## a-Al2O3-coated a-In3GaZn2O8, Al atom (bonded to 5 O at 1.80 to 2.01 Å; 3.2 Å from the defect's centre; 1.8 Å into the amorphous Al2O3 from the interface) at an O vacancy (charge +2; 2.1 Å into the amorphous Al2O3 from the interface) in a stack
PBEsol ΔSCF on HSE06 geometries results
remark: atoms' shifts narrowly missed their lab check; one small model of the interface; includes a wider rearrangement of the stack; atoms move off their sites; the frozen core made Al's shifts 12% off in test molecules
ΔEB(Al 2p) referenced to the average line position inside the a-Al2O3 layer without the defect: 0.60 eV
Al 2p initial-state shift with respect to the average binding energy in the interior of the amorphous Al2O3 without the defect: 0.72 eV
final-state term in ΔEB(Al 2p), taking the interior mean of the defect-free amorphous Al2O3 as zero: -0.12 eV

## InAl3As4 in P-43m, Au on In's site, an ordered alloy
DD-RSH-CAM results
minimum stable charge state: -2 e

## reaction Rh(C2H4)2(acac)* → Rh(CH3C(O)CHC(CH2)O)(C2H4)2* + H* on Rh(211) precovered with 7.3 CO per nm², 1.78 nm² cell, acac: acetylacetonate
harmonic transition-state theory on rev-vdW-DF2 results
remark: this method missed its lab check on clean surfaces' barriers; may be too fast, as any rise to the separated fragments isn't counted
base-10 logarithm of the forward reaction rate constant in s⁻¹ at 200 °C: 7.2
base-10 logarithm of the forward reaction rate constant in s⁻¹ at 300 °C: 8.0
base-10 logarithm of the forward reaction rate constant in s⁻¹ at 400 °C: 8.6
log10(sr) at 300 °C, with sr the reactive sticking coefficient without blocking by the layer: 0.0

## ordered Mg0.25Zn0.75Se in P-43m, Zn-site Hf, atomically ordered alloy
HSE06 results
emission linewidth at 300 K for hole capture by the +1 charge state: 0.33 eV